Computed values

formula	case	theory	remark	transition level above valence band of amorphous InGaZnO4 (+1/0) [eV]
N on O's site with added H near the interface of amorphous SiO2 on amorphous InGaZnO4 (model 2)	depth in a-InGaZnO4 = 3.5 Å, relative to interface 2	TASK	one site in one model; one charge is only metastable; the glass itself may hold the carrier; the passivant doesn't stay bonded at the defect; the same calculation in HSE06 missed its lab check	-0.10